DFT results

compound & theory & remark & result \\
\hline
Ru–CH$_3$NC(CH$_2$)NCH$_3$ bond cleavage in adsorbed Ru(CH$_3$NC(CH$_2$)NCH$_3$) on Ru(10$\bar{1}$1), with both fragments staying adsorbed & harmonic transition-state theory on r2SCAN+rVV10//rev-vdW-DF2 & the same calculation in rev-vdW-DF2 missed its lab check on barriers & log10(k$_f$/s⁻¹) at 200 °C 4.8; log10(k$_f$/s⁻¹) at 300 °C 6.3; log10(k$_f$/s⁻¹) at 400 °C 7.3; log10(k$_{rev}$/s⁻¹) at 300 °C, per site at unit coverages 4.8 \\
CCCCO* → CCC* + CO* on Mo(110) & harmonic transition-state theory on r2SCAN+rVV10//rev-vdW-DF2 & the same calculation in rev-vdW-DF2 missed its lab check on barriers & log10(k$_f$/s⁻¹) at 200 °C 6.3; log10(k$_f$/s⁻¹) at 300 °C 7.6; log10(k$_f$/s⁻¹) at 400 °C 8.5; log10(k$_{rev}$/s⁻¹) at 300 °C, per site at unit coverages 2.3 \\
CH$_3$C(O)CHCHCHCH* + O* → CH$_3$C(O)CHCHCHC* + OH* on Rh(211) & harmonic transition-state theory on optB88-vdW//rev-vdW-DF2 & the same calculation in rev-vdW-DF2 missed its lab check on barriers & log10 of the forward reaction rate per site in s⁻¹ at unit coverages and 200 °C 7.1; log10 of the forward reaction rate per site in s⁻¹ at unit coverages and 300 °C 8.1; log10 of the forward reaction rate per site in s⁻¹ at unit coverages and 400 °C 8.9; log10(k$_{rev}$/s⁻¹) at 300 °C, per site at unit coverages 1.7 \\